DFT results

Crystal	System	Functional	Remark	Result
dehydrated a-SiO2 (strained, exposed Si sites, 1.4 free OH nm⁻²)	C atom (bonded to 3 F and C) of intact adsorbed CF3COOH, at a coverage of 0.69/nm²	r2SCAN ΔSCF on r2SCAN+rVV10 geometries	its lab check passed, but had no case like this; one small patch, and a learned potential made the glass; the surface is metastable, as it has a lower form; at best metastable, as a reacted form is lower; less sure, as electrons probably drifted into a level that the hole pulls down	C 1s XPS peak position on a binding-energy scale zeroed at the adsorbate-free surface's vacuum level and calibrated with one measured line 299.82 eV
InGaZnO4 (amorphous, low density, 4.75 g/cm³)	Zn atom (bonded to 3 O; to 4 O without the defect; 3.36 Å from the defect) at interstitial H (charge -1; as a hydroxyl; nearest metals Ga at 2.4 Å, Zn at 2.6 Å, In at 2.8 Å, Zn at 3.3 Å and Zn at 3.4 Å)	DFT-r2SCAN	not checked against measurements; a learned potential made the glass; metals trap two of the electrons, and in HSE06 such forms are almost never as stable as charge +1; includes a lasting rearrangement of the glass; without the cell's charged background, about 0.2 eV higher per unit of positive charge; with the core hole its sign may differ	initial-state Zn 1s core-level shift (CLS) from the mean Zn binding energy in the defect-free film 0.28 eV; Zn 1s BE shift (initial state only, same atom, defective minus pristine) 0.79 eV
Si(100)-(2×1), with one OH and one H on each dimer, and every OH on the same side of the row	band of the antisymmetric Si-O stretch of O bonded to two Si (one mode per cell) at the reacting site after the step O-H* + SiMe3(NMe2) → O-SiMe3* + HNMe2, 1.2 nm² cell	DFT-PBEsol	not checked against measurements; the product may have lower forms	IR intensity per cell with the field normal to the surface 220 km/mol
bare Cu(111)	butyl(dimethylamino)dimethylsilane adsorbed, 1.48 nm² cell, gas at 10 Pa	transition-state theory on rev-vdW-DF2//r2SCAN+rVV10	this method missed its lab check on desorption	log10 of the equilibrium fractional coverage of the molecular (non-dissociated) precursor state at 250 °C, ignoring its reactions -6.4
CH3C(C)C(CH)(CH3)O* + O* → CH3C(C)C(C)(CH3)O* + OH* on Ru(0001)	-	harmonic transition-state theory on rev-vdW-DF2	this method missed its lab check on barriers	log10(kf/s⁻¹) at 200 °C, per site at unit coverages -1.2; log10(kf/s⁻¹) at 300 °C, per site at unit coverages 1.4; log10(kf/s⁻¹) at 400 °C, per site at unit coverages 3.2; lg(k_rev/s⁻¹) at 300 °C, site-normalised, unit coverages 3.9
amorphous phase of In-Ga-Zn-O with 2:1:1 cation stoichiometry	In atom (bonded to 5 O; 3.27 Å from the defect) at interstitial H (charge +1; as a hydroxyl; nearest metals Zn at 2.5 Å, In at 2.6 Å, In at 2.7 Å, In at 2.9 Å and In at 3.2 Å)	HSE06 on r2SCAN geometries	such values missed their lab check, which had only other elements; a learned potential made the glass; the sign means little, as η is near 1	¹¹⁵In quadrupole coupling C_Q (eQV_zz/h) 190 MHz
amorphous HfO2 with 6.7 OH groups per square nanometer	reaction O-H* + Ta(NMe2)5 → O-Ta(NMe2)4* + HNMe2 (first ligand exchange), surface cell area 1.19 nm²	ωB97M-V//r2SCAN+rVV10	r2SCAN+rVV10 missed its lab check on barriers; a barrierless path may exist; a more strongly bound state lies off this path; one patch of a glass that a learned potential made	energy barrier measured from the adsorbed state 0.19 eV
amorphous phase of In-Ga-Zn-O with 1:3:6 cation stoichiometry	O atom (bonded to 1 In, 1 Ga and 2 Zn; 2.73 Å from the defect) at interstitial H (charge -1; as H on metal; nearest metals Zn at 1.7 Å, In at 1.8 Å, In at 2.7 Å, Zn at 3.3 Å and In at 3.4 Å)	DFT-r2SCAN	such values missed their lab check; a learned potential made the glass; usually not the lowest form at this charge	nuclear quadrupole coupling constant C_Q of ¹⁷O -3.47 MHz; ηQ 0.26
the aqueous cleavage of the Si-O bond of Si(CH3)(OH)2-OSi(OH)3 (a cluster model of a low-k organosilicate) by HF	3 further explicit waters, etchant at 1 mol/L, associative path	r2SCAN-D4/SMD//B3LYP-D4	this method missed its lab check; the change with temperature is unreliable	common logarithm of the transition-state theory (TST) rate per bond per second in 1 molar etchant at 80 °C 1.6
surface step Al(C2H5)3Cl* + RuCl(CO)3* → Al(C2H5)2Cl* + Ru(C2H5)Cl(CO)3* on the aluminum-terminated (100) face of RuAl	-	harmonic transition-state theory on optB88-vdW//rev-vdW-DF2	the same calculation in rev-vdW-DF2 missed its lab check on barriers; the barrier may be too low, as DFT didn't follow the whole path; the barrier may be far too high, as the path may not begin at the reactant's lowest pose; an earlier saddle may be higher	lg(k_rev/s⁻¹) at 300 °C, site-normalised, unit coverages -1.8
CF4 on a β-Si3N4(0001) substrate with OH and NH areal densities of 6.0 and 6.0 nm⁻², respectively	molecularly adsorbed at 0.67 per nm²	rev-vdW-DF2//r2SCAN+rVV10	not checked against measurements; the surface is metastable, as it has a lower form	adsorption energy (negative if bound) -0.19 eV
the reaction NiCp2(g) + 4 SiH2I2(g) → NiSi2(s) + 2 CpH(g) + 2 SiI4(g) + 3 H2(g)	-	CCSD(T) with measured sublimation enthalpies and rev-vdW-DF2's formation energy of the solid	-	enthalpy of reaction at 298 K -1.68 eV